When Hf at the Sr position (site 1 of 2) in BaSr2Cu (space group R3m, No. 160) (1 out of 14) is calculated with PET-MAD-S 1.6 (machine-learned potential), the substitutional energy is 1.60 eV.
When Si at the As position (site 1 of 2) in ordered In0.4Al0.6P0.2As0.8 (space group I-4m2, No. 119) (1 out of 12) is calculated with HSE06 (remark: doubtful: it includes the strain energy of another functional's geometry), the substitutional energy is 2.25 eV.
We ran PET-OMat-S (machine-learned potential) on Ge at the Sn position in MoRh6Sn (space group P4/mmm, No. 123) (1 out of 4) and found that its substitutional energy is 0.13 eV.
When Sb at the Ge position in Mg3CuAl3Ge2 (space group P31m, No. 157) (1 out of 6) is calculated with optB86b-vdW (remark: doubtful: it includes the strain energy of another functional's geometry), the substitutional energy is 0.34 eV.
We ran r2SCAN on P at the S position (next to 2 Nb and 1 W) in a sheet of NbWS2Te2 (1 out of 12) (remark: doubtful: the cells may differ in a second way, such as a distortion that only some of them made, so their differences needn't come from the stated change) and found that its substitutional energy is 1.65 eV.
When Fe at the Ni position in Ti3Ni2Si4 (space group C2/m, No. 12) (1 out of 8) is calculated with PBEsol, the substitutional energy is 0.42 eV.
We ran AM05 on Cl at the C position (next to 3 Al and 3 Zr) in Al4Zr2C5 (space group R-3m, No. 166) (1 out of 20) (remark: doubtful: it includes the strain energy of another functional's geometry) and found that its substitutional energy is -0.19 eV.
We ran SCAN+rVV10 on Si substituting for As (next to 4 Ga) in InGa2P2As (space group Pmm2) (1 in 4) (remark: doubtful: it includes the strain energy of another functional's geometry) and found that its substitutional energy is 1.63 eV.
When Cd substituting for Ag (site 2 of 2) in Mg4Ag3Ga (space group P4/mmm) (1 in 12) is calculated with SOGGA11, the substitutional energy is 0.34 eV.
We ran r2SCAN on Rb at the Sr position in orthorhombic strontium zirconate (space group Pnma, No. 62) (1 out of 8) and found that its substitutional energy is 5.25 eV.
When Cd at the Ag position in NiAgCu2In2 (space group P3m1, No. 156) (1 out of 6) is calculated with HSE06, the substitutional energy is -0.11 eV.
When Al at the Sn position in ordered Sn0.125Ge0.625Si0.25 (space group I-4, No. 82) (1 out of 5) is calculated with HSE06 (remark: doubtful: it includes the strain energy of another functional's geometry), the substitutional energy is 0.34 eV.
When In substituting for Sn (site 5 of 5) in Sn5S9Se (space group P3m1) (1 in 15) is calculated with rVV10, the substitutional energy is 0.57 eV.
We ran SCAN+rVV10 on Bi at the Ge position in hexagonal germanium dioxide (1 out of 9) (remark: doubtful: it includes the strain energy of another functional's geometry) and found that its substitutional energy is 4.03 eV.
We ran PBEsol on Ga at the B position in chalcopyrite CuBS2 (1 out of 10) and found that its substitutional energy is -0.30 eV.
We ran PET-OMat-S (machine-learned potential) on S at the N position (site 5 of 5) in ordered Sc0.375In0.375Ga0.25N (space group C2/m, No. 12) (1 out of 24) and found that its substitutional energy is 0.55 eV.
We ran optB88-vdW on Rh at the Cu position in hexagonal β-CuCNS (1 out of 8) (remark: doubtful: it includes the strain energy of another functional's geometry) and found that its substitutional energy is 1.87 eV.
We ran HSE06 on Zr substituting for La in CaLa2Ag6 (space group P6/mmm) (1 in 6) and found that its substitutional energy is 1.53 eV.
When Ga at the Si position in PtPdSi (space group P4/nmm, No. 129) (1 out of 8) is calculated with PET-OMAD-S (machine-learned potential), the substitutional energy is 0.17 eV.
We ran r²SCAN+D3(BJ) on N substituting for Se in 2H-NbSe2 (space group P63/mmc) (1 in 16) and found that its substitutional energy is 0.99 eV.
We ran HSE06 on Nb at the Mo position (next to 2 Mo and 6 Ta) in Ta5Mo3 (space group Pmm2, No. 25) (1 out of 12) and found that its substitutional energy is 0.44 eV.
We ran HSE06 on Sr at the U position in cubic Laves phase uranium dialuminide (1 out of 8) (remark: doubtful: it includes the strain energy of another functional's geometry) and found that its substitutional energy is -1.15 eV.
We ran PBEsol on Si at the B position (next to 4 N) in B5N3P2 (space group Imm2, No. 44) (1 out of 35) and found that its substitutional energy is 1.43 eV.
We ran PBEsol on W at the Ti position in TiIrSi (space group Pnma, No. 62) (1 out of 8) and found that its substitutional energy is 1.58 eV.
When Sb at the Ni position (site 2 of 2) in α-nickel molybdate (1 out of 4) is calculated with BLYP (remark: doubtful: it includes the strain energy of another functional's geometry), the substitutional energy is 1.62 eV.
When Ru at the Si position in magnesium orthosilicate (space group Cmc21, No. 36) (1 out of 6) is calculated with BLYP (remark: doubtful: it includes the strain energy of another functional's geometry), the substitutional energy is 4.67 eV.
We ran r2SCAN on Y at the Ti position in titanium trisulfide (space group P21/m, No. 11) (1 out of 8) (remark: doubtful: it includes the strain energy of another functional's geometry) and found that its substitutional energy is -0.45 eV.
When Pt at the Ni position in HfNi2As2 (space group P-3m1, No. 164) (1 out of 12) is calculated with HSE06 (remark: doubtful: it includes the strain energy of another functional's geometry), the substitutional energy is 0.06 eV.
We ran AM05 on Cd at the Pd position (site 2 of 3) in Ba2Pd4SbBi3 (space group C222, No. 21) (1 out of 12) (remark: doubtful: it includes the strain energy of another functional's geometry) and found that its substitutional energy is 0.34 eV.
We ran PBEsol on Ba substituting for Sr (next to 12 Al, 3 Ca and 1 Sr) in Sr3CaAl8 (space group R3m) (1 in 12) (remark: doubtful) and found that its substitutional energy is 0.19 eV.
We ran r²SCAN+rVV10 on Ag at the Pt position (4-fold site) in Sr2RuPt3Ge4 (space group P-4m2, No. 115) (1 out of 9) (remark: doubtful: it includes the strain energy of another functional's geometry) and found that its substitutional energy is 1.85 eV.
We ran BEEF-vdW on Ti at the Zr position in ZrAg2 (space group I4/mmm, No. 139) (1 out of 9) (remark: doubtful: it includes the strain energy of another functional's geometry) and found that its substitutional energy is 0.39 eV.